DFT results

Calculations on Al3BN2As2 (Cm) with HSE yield a formation energy from the elements of -0.59 eV per atom.

Calculations on hexagonal HgO ((11-20) in-plane biaxial strain of +4.5%) with BLYP+D3(BJ) yield a frequency of the lowest Γ-point optical mode (negative values denote imaginary frequencies) of 30.60 cm⁻¹.

With r2SCAN+D3(BJ), we obtain for SnHf$_2$S$_2$Se$_4$ (#5) a hole effective mass (harmonic mean over directions) of 0.619 m₀.

With r²SCAN, we obtain for GaAl$_2$B$_2$P$_5$ (#160) a crystal density of 2.954 g/cm³, an average nearest-neighbour interatomic distance of 2.141 Å, a lattice parameter along the a axis of 3.607 Å, a lattice constant c of 44.92 Å and an avg. 1NN shell distance (P site) of 2.217 Å.